Computed values

Q: What does r2SCAN+rVV10 give for In2SiO5 (P-1)?
A: The atomic volume is 12 Å³/atom.

Task: estimate the r2SCAN+rVV10 result for ReMo$_8$S$_{15}$ (#8).
Answer: atomic volume 18 Å³/atom

Q: What does r2SCAN+rVV10 give for Ba$_5$Hf$_3$O$_{12}$ (#10)?
A: The atomic volume is 16 Å³/atom.

Q: What does r²SCAN give for PdHf15O32 (P1)?
A: The atomic volume is 12 Å³/atom.

Task: estimate the r²SCAN result for CdCa$_4$S$_5$ (#166).
Answer: atomic volume 23 Å³/atom

Task: estimate the r²SCAN result for Pd$_2$LaBa (#11).
Answer: atomic volume 28 Å³/atom

Q: What does r²SCAN give for TaScBC (#63)?
A: The atomic volume is 12 Å³/atom.

Q: What does r²SCAN give for chromium molybdate (Cr$_2$Mo$_3$O$_{12}$) (#15)?
A: The atomic volume is 17 Å³/atom.

Q: What does r²SCAN give for Pa$_3$LuN$_4$ (#166)?
A: The atomic volume is 15 Å³/atom.

Task: estimate the HSE06 result for MgB2C2 (Pnnm).
Answer: atomic volume 9 Å³/atom

Task: estimate the optB86b-vdW result for lithium hexafluoroniobate (LiNbF$_6$) (#163).
Answer: atomic volume 14 Å³/atom

Task: estimate the r²SCAN result for Sc$_2$GeS (#129).
Answer: atomic volume 19 Å³/atom

Task: estimate the r²SCAN result for MoAgO$_3$ (#216).
Answer: atomic volume 14 Å³/atom

Q: What does r²SCAN give for GeIr$_2$O$_6$ (#113)?
A: The atomic volume is 10 Å³/atom.

Q: What does r2SCAN+rVV10 give for GaMgBaLiSiN$_4$ (#88)?
A: The atomic volume is 12 Å³/atom.

Task: estimate the r²SCAN result for CoSrGe$_2$ (#63).
Answer: atomic volume 20 Å³/atom